{"formula": "MnPtAs", "sg": "F-43m", "xc": "DFT (LDA)", "density of states within about 0.2 eV of the Fermi level [states/eV per atom]": 0.282, "mean Fermi velocity [10⁵ m/s]": 6.096, "spin polarisation near the Fermi level [%]": 83.98, "largest spin moment on one atom [μB]": 3.663}
{"formula": "bcc Ta", "xc": "DFT-PBE", "density of states within about 0.2 eV of the Fermi level [states/eV per atom]": 1.353, "mean Fermi velocity [10⁵ m/s]": 5.852}